DFT results

* triclinic Y4Hf3O12 (P-1, triclinic): r2SCAN elastic constant C24 8.6 GPa, elastic constant C25 -8.7 GPa, elastic constant C26 -1.1 GPa, elastic constant C34 3.1 GPa, elastic constant C35 23.2 GPa, elastic constant C36 -13.6 GPa